Computed values

compound; system; theory; remark; result
Ru(cyclo[C(CH2CH2)CHCHCHCH])(dmpd) adsorbed on Ru(10-11); dmpd: 2,4-dimethylpentadienyl; rev-vdW-DF2; this method missed its lab check; formation energy (against Ru(s), CH4(g) and H2(g)) 9.48 eV
O_i in amorphous InGaZnO4; at a site where it rests at charge 0 as a peroxide ion, with O bonded to Ga at 2.00 Å, Zn at 2.28 Å, and O bonded to Ga at 1.93 Å, Zn at 2.14 Å, In at 2.43 Å, Fermi level at the conduction band minimum, against ½O2; DFT-r2SCAN; "a learned potential made the glass; not checked against measurements, and a related check on crystals missed; one site in one model; includes a lasting rearrangement of the glass"; formation energy (charge -2) -0.82 eV